When Zr5Si [Cmmm] is calculated with r2SCAN, the resistivity times mean free path along worst axis is 24.1 ×10⁻¹⁶ Ω m².

When Ni<sub>3</sub>Pt<sub>2</sub> [R-3m] is calculated with r2SCAN, the resistivity times mean free path along worst axis is 15.2 ×10⁻¹⁶ Ω m² and the spin polarisation of current is 28 %.

When Ca3Rh8In [R3m] is calculated with r2SCAN, the resistivity times mean free path along worst axis is 12.2 ×10⁻¹⁶ Ω m².

When HfZn<sub>2</sub>Ga [P4/mmm] is calculated with r2SCAN, the resistivity times mean free path along worst axis is 17.4 ×10⁻¹⁶ Ω m².

When Ca2Sc2Si2O [I4/mmm] is calculated with r2SCAN, the resistivity times mean free path along worst axis is 162 ×10⁻¹⁶ Ω m².

We ran r2SCAN on Sc2CuZn5 [Cmcm] and found that its resistivity times mean free path along worst axis is 20.3 ×10⁻¹⁶ Ω m².

We ran r2SCAN on Ba<sub>4</sub>LaTa<sub>10</sub>O<sub>30</sub> [Imm2] and found that its resistivity times mean free path along worst axis is 145 ×10⁻¹⁶ Ω m².

We ran r2SCAN on Ti5Rh6In [P2/m] and found that its resistivity times mean free path along worst axis is 41.1 ×10⁻¹⁶ Ω m².

When La<sub>8</sub>As<sub>3</sub>SeS<sub>4</sub> [R-3m] is calculated with r²SCAN+rVV10, the resistivity times mean free path along worst axis is 23.2 ×10⁻¹⁶ Ω m².

When MnNi<sub>5</sub>Zn<sub>4</sub> [P4/mmm] is calculated with r2SCAN, the resistivity times mean free path along worst axis is 14.2 ×10⁻¹⁶ Ω m² and the spin polarisation of current is 67 %.

When ψ-Au<sub>3</sub>In<sub>2</sub> is calculated with r2SCAN, the resistivity times mean free path along worst axis is 15.2 ×10⁻¹⁶ Ω m².

When CaAu [Pnma] is calculated with r2SCAN, the resistivity times mean free path along worst axis is 26.4 ×10⁻¹⁶ Ω m².

When ScZrFeRh [P4mm] is calculated with r2SCAN, the resistivity times mean free path along worst axis is 22.5 ×10⁻¹⁶ Ω m².

When La<sub>4</sub>Ni<sub>3</sub>Sb<sub>8</sub> [I-42m] is calculated with r²SCAN+rVV10, the resistivity times mean free path along worst axis is 112 ×10⁻¹⁶ Ω m².

We ran r²SCAN+U on RbV<sub>3</sub>F<sub>9</sub> [P6/mmm] and found that its resistivity times mean free path along worst axis is 184 ×10⁻¹⁶ Ω m² and its spin polarisation of current is 100 %.

We ran r2SCAN on YScAl2 [P4/mmm] and found that its resistivity times mean free path along worst axis is 21.8 ×10⁻¹⁶ Ω m².

When ordered Ta<sub>0.25</sub>Nb<sub>0.75</sub>Mo<sub>2</sub> [Immm] is calculated with r2SCAN, the resistivity times mean free path along worst axis is 10.1 ×10⁻¹⁶ Ω m².

When La<sub>3</sub>PtAg<sub>2</sub> [Cmmm] is calculated with r2SCAN, the resistivity times mean free path along worst axis is 21.5 ×10⁻¹⁶ Ω m².

We ran r2SCAN on Sc2As [Pnma] and found that its resistivity times mean free path along worst axis is 54.3 ×10⁻¹⁶ Ω m² and its spin polarisation of current is 61 %.

When Y<sub>5</sub>CoRh<sub>4</sub> [P4/mmm] is calculated with r2SCAN, the resistivity times mean free path along worst axis is 23.3 ×10⁻¹⁶ Ω m² and the spin polarisation of current is 24 %.

We ran r2SCAN on FeNi<sub>3</sub>Rh [Cmcm] and found that its resistivity times mean free path along worst axis is 16.9 ×10⁻¹⁶ Ω m² and its spin polarisation of current is 52 %.

We ran r2SCAN on La8NiSn2 [C2/m] and found that its resistivity times mean free path along worst axis is 51.5 ×10⁻¹⁶ Ω m².

When La<sub>5</sub>Cu<sub>2</sub>Zn<sub>5</sub> [C2/m] is calculated with r2SCAN, the resistivity times mean free path along worst axis is 26.1 ×10⁻¹⁶ Ω m².

When CaRu<sub>2</sub>B<sub>6</sub> [Immm] is calculated with r2SCAN, the resistivity times mean free path along worst axis is 19.4 ×10⁻¹⁶ Ω m².

When Ag<sub>3</sub>In<sub>4</sub> [P-3] is calculated with r2SCAN, the resistivity times mean free path along worst axis is 19.3 ×10⁻¹⁶ Ω m².

When La<sub>2</sub>Pd<sub>3</sub>Al<sub>9</sub> [C2/c] is calculated with r2SCAN, the resistivity times mean free path along worst axis is 47.6 ×10⁻¹⁶ Ω m².

We ran r2SCAN on SrCa<sub>3</sub>Rh [Pm] and found that its resistivity times mean free path along worst axis is 46.4 ×10⁻¹⁶ Ω m² and its spin polarisation of current is -16 %.

We ran r2SCAN on Pt<sub>3</sub>GeBi<sub>2</sub> [Cmcm] and found that its resistivity times mean free path along worst axis is 19.4 ×10⁻¹⁶ Ω m².

We ran r2SCAN on Y4PNS2 [P2/m] and found that its resistivity times mean free path along worst axis is 24.4 ×10⁻¹⁶ Ω m².

We ran r2SCAN on La<sub>2</sub>B<sub>5</sub> [P2<sub>1</sub>/c] and found that its resistivity times mean free path along worst axis is 41.1 ×10⁻¹⁶ Ω m² and its spin polarisation of current is 11 %.

When AmMoN<sub>3</sub> [C2/c] is calculated with r2SCAN, the resistivity times mean free path along worst axis is 135 ×10⁻¹⁶ Ω m² and the spin polarisation of current is 100 %.

We ran r2SCAN on YCu<sub>6</sub>Al<sub>5</sub> [Fddd] and found that its resistivity times mean free path along worst axis is 28.1 ×10⁻¹⁶ Ω m².